Computed values

formula	system	theory	remark	thermodynamic charge transition level ε(-1/-2) referenced to the Si₀.₇₅Ge₀.₂₅ valence band maximum [eV]	trap depth below the Si₀.₇₅Ge₀.₂₅ conduction band edge, -1/-2 transition [eV]	E(-1/-2) − E_V, with E_V of amorphous SiO₂ [eV]	E_C − E_t (-1/-2, a-SiO₂) [eV]
near-interface V_Si in a SiO₂/Si₀.₇₅Ge₀.₂₅(110) stack (Si₀.₇₅Ge₀.₂₅ strained to Si)	0.8 Å into Si₀.₇₅Ge₀.₂₅ from interface no. 2, site having 1 O and 3 Si atoms as bonding partners	HSE06	one site in one model; one charge is only metastable; includes a wider rearrangement of the stack; not converged with the cell's size; this method missed its lab check	1.49	-0.60	5.36	2.11